B2GP-PLYP-D3(BJ)//ωB97X-D3(BJ) run on the gas-phase dissociation SiClBrI → SiClI + Br (remark: not checked against measurements) finished: BDE(0 K) = 2.25 eV
r²SCAN run on rhodium aluminide (RhAl) (Pm-3m), isolated [111] wire in vacuum, 0.81 nm in diameter,, 20 atoms/cell, cell formula Al10Rh10 finished: bond deficit of the ideal cut normalised to the bulk bond count (r_cut = 3.09 Å) = 31 %, fraction of undercoordinated atoms in the ideal bulk-cut structure = 80 %
RPBE//rev-vdW-DF2 run on reaction Ir(C2H4)2(acac)(g) + 35/4 O2(g) → Ir(s) + 7 CO2(g) + 2 CO(g) + 4 H2(g) + 7/2 H2O(g), acac: acetylacetonate (remark: this method missed its lab check, putting depositions too far uphill) finished: reaction energy without zero-point or thermal corrections = -33.42 eV, free energy change of the reaction at 200 °C, 1 bar of each gas = -38.20 eV, free energy change of the reaction at 300 °C, 1 bar of each gas = -39.06 eV, free energy change of the reaction at 400 °C, 1 bar of each gas = -39.93 eV
RPBE//r2SCAN+rVV10 run on H-decorated MoS2 single layer, 2.9 H adatoms per nm², reaction H(g) → H(surface), 1.40 nm² surface cell (remark: not checked against measurements) finished: mean differential reaction energy over the range from zero to this coverage = -0.65 eV
optB88-vdW//rev-vdW-DF2 run on scission of surface-bound CH3C(CH)CH into surface-bound CH3CCH and CH on the Al/Ni termination of NiAl(110) (remark: not checked against measurements) finished: reaction energy E_rxn, non-interacting separate adsorbates = 0.16 eV
r2SCAN+rVV10 run on hydrogenated amorphous SiCN with 21 atomic percent hydrogen (simulated as Si46N32C26H28), one He atom, static geometry at the minimum-energy site of one simulation cell, centre 2.59 Å from the closest atom of the guest-free glass, closest contact He···H = 2.59 Å (remark: the glass is a bond-switching model) finished: largest harmonic wavenumber of the guest species with the host immobilized = 90 cm^-1, 2nd highest harmonic frequency from the guest-only partial Hessian = 60 cm^-1
PBEsol (partly with r2SCAN force constants) + T-matrix and Boltzmann transport run on zinc(II) oxide (ZnO), interstitial F atom (F_i), -1 charge state, 1 × 10²⁰ defects per cm³, excluding phonon scattering by free carriers (remark: the same calculation in r2SCAN missed its lab check on dopants that give free carriers; the defect's scattering is probably a little low; the longest shear waves are probably too slow) finished: average inverse phonon lifetime due to defects at 0.5 THz = 0.036 ns⁻¹, average inverse phonon lifetime due to defects at 1 THz = 0.51 ns⁻¹
ωB97M-V//ωB97X-D3(BJ) run on gas-phase reaction HCl + Si(OSiH3)3 → H + SiCl(OSiH3)3, second reactant: a molecular model of an E′ centre, which is a threefold Si with an unpaired electron; surface modeled: silica (remark: not checked against measurements) finished: enthalpy of reaction at 298 K = -77.9 kJ mol⁻¹, Gibbs free energy of reaction at 100 °C and 1 bar = -59.8 kJ mol⁻¹, Gibbs free energy of reaction at 200 °C and 1 bar = -55.4 kJ mol⁻¹, Gibbs free energy of reaction at 300 °C and 1 bar = -51.2 kJ mol⁻¹, Gibbs free energy of reaction at 400 °C and 1 bar = -47.2 kJ mol⁻¹
r2SCAN on HSE06 geometries run on 3C-SiC (F-43m), interstitial Si, 3C polytype, charge +1, spin 1/2, about Cs symmetry, nucleus: C with 4 Si at 1.89 to 1.91 Å, 2.68 Å from the atom with the most spin, mean of 2 alike (remark: this charge is never the stable one; the state is in doubt) finished: atomic spin population (Voronoi partitioning) = 0.042 electrons
PBEsol on HSE06 geometries run on monoclinic HfO2 (P21/c), Ti on Hf's site next to a vacancy of O, charge -2, spin 1, on the O site with 4 Hf at a mean 2.20 Å, about C1 symmetry, nucleus: Ti with 6 O at 2.13 to 2.29 Å, part of the defect and with the most spin finished: atomic spin population (Voronoi partitioning) = 1.355 electrons
HSE06 on r2SCAN geometries run on amorphous form of Ga2O3, O atom (bonded to 3 Ga; 3.40 Å from the defect) at an O vacancy holding one H (charge +1; as H on metal; the missing O was bonded to 3 Ga; nearest metals Ga at 1.7 Å, Ga at 1.9 Å, Ga at 2.1 Å, Ga at 3.3 Å and Ga at 3.4 Å) (remark: such values missed their lab check; a learned potential made the glass) finished: NQCC C_Q for ¹⁷O = 5.55 MHz
ωB97M-V/C-PCM//B3LYP-D4 run on the aqueous cleavage of the Si-C bond of Si(CH2SiH3)2(OH)-CH2SiH3 (a cluster model of SiC or SiCO) by OH⁻, 3 further explicit waters, etchant at 1 mol/L, associative path (remark: this method missed its lab check) finished: Gibbs free energy of the reactant complex relative to the separated reactants at 25 °C = -4.3 kJ mol⁻¹, Gibbs free energy of the first transition state (Si-O bond formation) relative to the separated reactants at 25 °C = 65.6 kJ mol⁻¹, ΔG(separated reactants → intermediate adduct) at 25 °C = 50.7 kJ mol⁻¹, ΔG‡(TS2) with respect to the separated reactants for Si–C scission with H transfer at 25 °C = 109.9 kJ mol⁻¹, product-complex free energy at 25 °C, referenced to the free reactants = -80.9 kJ mol⁻¹
r²SCAN run on W (Im-3m), under a constant hydrostatic pressure of 8 GPa, in tension along [100], other stresses relaxed, stress and strain counted from the hydrostatic state finished: frequency of the softest non-translational phonon mode in a small supercell under 12.5% tensile strain (negative values denote imaginary modes) = 2.38 THz
HSE06 on r2SCAN geometries run on silicon nitride (Si3N4) (P63/m), β-Si3N4 prototype, triaxial tension with principal stresses σ1 = σ2 = σ3 (remark: not checked against measurements) finished: estimated theoretical hydrostatic tensile strength σth (stress at the r2SCAN peak strain) = 45.2 GPa
optB88-vdW//rev-vdW-DF2 run on transfer of CH3N(CH3)CHCH(CH3)O from adsorbed Ni(CH3N(CH3)CHCH(CH3)O) onto the Si-terminated NiSi2(111) surface leaving Ni as an adatom (remark: the same calculation in rev-vdW-DF2 missed its lab check) finished: activation energy (Ea) relative to the adsorbed reactant state = 0.61 eV
r2SCAN-D4/SMD//B3LYP-D4 run on the aqueous cleavage of the Si-N bond of Si(OSiH3)(NH2)2-NHSiH3 (a cluster model of silicon oxynitride) by H3PO4, 3 further explicit waters, etchant at 1 mol/L, associative path (remark: this method missed its lab check; the change with temperature is unreliable; probably overstates the barrier, as another protonated group would leave first; ωB97M-V's Si-N barriers are far below those from measured etch rates) finished: log10 of the per-bond transition state theory rate in s⁻¹ at 80 °C in 1 M etchant = 7.4, log10 of the per-bond transition state theory rate in s⁻¹ at 160 °C in 1 M etchant = 8.1
transition-state theory on rev-vdW-DF2//r2SCAN+rVV10 (no better than guessing on published processes) run on adsorbate-free Mo(110) against model SiOCH (methylated a-SiO2, 2.8 Si-bound CH3 and 1.4 OH per square nanometre), initial uptake of bis(ethylcyclopentadienyl)ruthenium after the inhibitor ethanol (100 Pa; a full layer wherever it stays), P_prec = 10 Pa (remark: this method missed its lab check on sticking probabilities; first steps on ideal surfaces, not a film's selectivity; one patch of a glass that a learned potential made; the slab may have a lower form; this approach missed its lab check on selectivity; uptake on Mo(110) is rough; uptake on SiOCH is rough) finished: decadic logarithm of the uptake rate ratio r(Mo(110))/r(SiOCH) at 250 °C = 6.3, decadic logarithm of the uptake rate ratio r(Mo(110))/r(SiOCH) at 350 °C = 4.6
r2SCAN-D4//ωB97X-D3(BJ) run on process e⁻ + Si3H8 → Si2H5 + SiH3⁻ (dissociative attachment, gas phase) (remark: not checked against measurements) finished: thermodynamic threshold (T = 0 K) = 1.69 eV
GGA-PBEsol run on planar-constrained hexagonal h-AlN with 33.3% of the cations replaced by Sc, on a wurtzite-phase (0001) template at -2% epitaxial strain, single quasirandom Al32Sc16N48 supercell (remark: not checked against measurements) finished: cell length a = 3.203 Å, unit-cell dimension along the c axis = 4.551 Å
r2SCAN+rVV10 run on AlCl3 adsorbed on AlN(10-10) with one NH2 on each top Al and one H on each top N, non-dissociative adsorption, θ = 1.08 nm⁻² (remark: not checked against measurements) finished: ΔE_ads relative to ½ Al2Cl6(g) = -1.76 eV
r2SCAN-D4/SMD//B3LYP-D4 run on aqueous cleavage of the Si-F bond of Si(OSiH3)(OH)2-F (a cluster model of fluorinated SiO2) by OH⁻, microsolvated by 3 extra waters, 1 mol/L etchant, associative route (remark: this method missed its lab check) finished: Gibbs free energy of the reactant complex relative to the separated reactants at 25 °C = -30.1 kJ mol⁻¹, G(TS1) − ΣG(isolated reactants) at 25 °C (Si–O bond formation and 2 H transfers) = 17.8 kJ mol⁻¹, ΔG(separated reactants → intermediate adduct) at 25 °C = -25.8 kJ mol⁻¹, Gibbs free energy of TS2 (Si–F bond cleavage) relative to the separated reactants at 25 °C = -18.9 kJ mol⁻¹, product-complex free energy at 25 °C, referenced to the free reactants = -46.4 kJ mol⁻¹
transition-state theory on ωB97M-V//r2SCAN+rVV10 run on amorphous Al2O3 film surface with an areal OH density of 7.2/nm², reaction [C6H4N3]* + MoO2Cl2 → Cl* + [C6H4N3]MoO2Cl at a full inhibitor layer of benzotriazole (bound by benzotriazole + OH* → C6H4N3* + H2O; 3.6 per nm²), less one molecule per cell,, 1.11 nm² supercell, gas pressure 10 Pa (remark: not checked against measurements; from a constrained structure, not a true saddle; one patch of a glass that a learned potential made; the slab has a lower form; with estimated vibrations) finished: decadic logarithm of the rate coefficient in s⁻¹ for reaction out of the adsorbed state at 400 °C = -0.9
r²SCAN run on an extra Ru atom in fluorosilicate glass (SiOF) with 7% F, charge -1, Fermi level at mid-gap, mean over cells' lowest sites (remark: not checked against measurements; the glass is a bond-switching model) finished: dissolution energy relative to bulk Ru = 6.53 eV, solution energy relative to a free Ru atom = 0.26 eV
harmonic transition-state theory on rev-vdW-DF2 run on elementary step SiH4* → SiH3* + H* on Cl-covered Rh(111) with 4.0 preadsorbed Cl atoms per nm², surface cell area 1.01 nm² (remark: this method missed its lab check on clean surfaces' barriers; an adsorbed state may be short-lived; it may split as it lands; no saddle was found on the path; further bonds break past the saddle) finished: log10 of the forward rate constant in s⁻¹ at 200 °C = 12.3, log10 of the forward rate constant in s⁻¹ at 300 °C = 12.5, log10 of the forward rate constant in s⁻¹ at 400 °C = 12.6
a collision-limit estimate on r2SCAN-D4//PBE0-D3(BJ) run on gas-phase reaction Zr(NMe2)4(NH2Me) → Zr(NMe2)4 + MeNH2 (remark: not checked against measurements; at the collision or kT/h limit) finished: upper-limit estimate of log10(k∞ / s⁻¹) at T = 200 °C = 13.0
PW6B95-D3(BJ)//ωB97X-D3(BJ) run on gas-phase abstraction reaction of H atoms with HfCl4 to give HfCl3 and HCl (remark: the same calculation in ωB97M-V missed its lab check on transition metals' reaction enthalpies; strong spin-orbit coupling is left out) finished: enthalpy of reaction at 298 K = 70.0 kJ mol⁻¹
HSE06-D3//r2SCAN+rVV10 run on Pd(acac)2 adsorbed on α-cristobalite SiO2(101) with 4.9 single silanols per nm², non-dissociative adsorption, θ = 0.61 nm⁻² (remark: the same calculation in r2SCAN+rVV10 missed its lab check) finished: binding energy to the surface (negative if bound) = -1.67 eV
harmonic transition-state theory on r2SCAN+rVV10//rev-vdW-DF2 run on reaction Ti(N(CH3)2)(NH2)(Cp)* → Ti(N(CH3)2)(Cp)* + NH2* on N/Ti-terminated TiN(100) (remark: the same calculation in rev-vdW-DF2 missed its lab check on barriers) finished: log10 of the forward rate constant in s⁻¹ at 200 °C = -0.6, log10 of the forward rate constant in s⁻¹ at 300 °C = 1.8, log10 of the forward rate constant in s⁻¹ at 400 °C = 3.4, 300 °C reverse rate constant per site at unit coverages, log10(k/s⁻¹) = 9.6
r2SCAN+rVV10 run on amorphous Si2N2O network, reaction Si-N + H2O → Si-OH + H-N of one molecule with one Si-N bond, at one 1.75 Å bond picked as typical, with the attacked Si bonded to 1 O and 3 N, and the leaving N to 3 Si at angles of 87° and 134° to the bond, at the transition state (remark: a learned potential made the glass; the attacked bond doesn't fully break) finished: q_Bader(attacked Si) = 3.14 e, atoms-in-molecules (AIM) net charge of the leaving nitrogen = -2.11 e, Bader charge on the O atom of the molecule = -1.38 e, Bader effective charge of the H atom that undergoes transfer = 0.52 e
HSE06 on r2SCAN+rVV10 geometries run on free-standing (011) slab of polar orthorhombic (Pca21) ZrO2 with 8 cation layers, polar axis: c, cell area: 38 Å², positive face: N replaces O, negative face: H⁺ added, 1 of each per cell (remark: not checked against measurements; sensitive to the arrangement of H; the k-mesh can miss a band edge) finished: bulk-referenced electron affinity (positive polarization face) = 1.50 eV, electron affinity from the bulk CBM at the negative polar surface = 1.23 eV
HSE06 ΔSCF on r2SCAN geometries run on CuAu-I ordered In0.5Ga0.5As, vacancy on the Ga sublattice next to an interstitial H atom (V_Ga–H_i), In and Ga in alternate (001) planes (the real alloy is mostly random), charge -2, atom: As with 1 H at 1.51 Å, 1 Ga at 2.46 Å and 2 In at 2.62 Å, 1.5 Å from the defect (remark: such values missed their lab check; one k-point can split like atoms by about 0.3 eV) finished: ΔEB(As 3d) relative to the perfect crystal = -0.06 eV
ωB97M-V//ωB97X-D3(BJ) run on gaseous SnH3(tBu), name: (tert-butyl)trihydridotin (remark: the ion is at best metastable) finished: r_rms of the extra electron's orbital in the relaxed anion = 2.4 Å